Calculated properties

* Ru3PtPd2Si3 (space group Pm), neutral ruthenium vacancy (V_{Ru}) (next to 3 Pd, 2 Pt, 3 Ru and 5 Si), simulation box of 36 atoms: DFT-PBEsol average DOS within approximately ±0.4 eV of the Fermi level 0.660 states/eV per atom
* In3GaTeSe3 (space group Cm), sulfur substitutional on tellurium (S_{Te}) (next to 3 In), 1 of 6 replaced: HSE06+D3(BJ) calculated maximum gap around the Fermi energy 0.905 eV, calculated gap between the highest occupied and lowest unoccupied levels 0.905 eV
* ScBiTe3 (space group R3m): rev-vdW-DF2 (remark: doubtful: it includes the strain energy of another functional's geometry) ΔH_f -0.71 eV per atom
* NiAg2Al5 (space group R3m), (11-20) surface, 7.1 Å film: DFT-PBEsol (remark: doubtful: the cells may differ in a second way, such as a distortion that only some of them made, so their differences needn't come from the stated change) ⟨d_NN⟩ 2.616 Å
* BaMnCoP2 (space group I-4m2), (100) surface, 5.7 Å film: PET-OMat-S (machine-learned potential) surface energy σ 1.18 J m⁻²
* Zr2Hf2S6TeSe (space group Cm): DFT (LDA) (remark: doubtful: it includes the strain energy of another functional's geometry) mixing enthalpy with respect to Cm ZrHfS3Se and Cm ZrHfS3Te -1.259 meV atom⁻¹
* BeZn4Te5 (space group I-4): DFT-HSE06 cell length a 9.541 Å, lattice parameter c 6.038 Å, ρ_calc 5.489 g cm⁻³, ⟨d_NN⟩ 2.552 Å, mean nearest-neighbour (NN) distance of zinc for a coordination number of 4 2.656 Å
* In2PSb(110) slab (space group Amm2), slab thickness = 3.6 Å: N12 (remark: doubtful: it includes the strain energy of another functional's geometry) surface energy σ 0.20 J m⁻²
* half-Heusler MgPdSb(110) slab (space group F-43m), slab thickness = 15.5 Å: r2SCAN+SOC vacuum work function 4.44 eV
* Sc3CuZn3Si2 (space group P31m), gallium substitutional on silicon (Ga_{Si}), 1 of 6 replaced: PET-MAD-S 1.6 (machine-learned potential) substitution energy 0.31 eV
* Li2PdSb (space group F-43m), neutral lithium vacancy (V_{Li}) (next to 4 Li and 4 Pd), simulation box of 32 atoms: DFT-PBEsol average DOS within approximately ±0.4 eV of the Fermi level 0.334 states/eV per atom
* V3Cr (space group P4/mmm): MS-B86bl average DOS within approximately ±0.4 eV of the Fermi level 1.382 states/eV per atom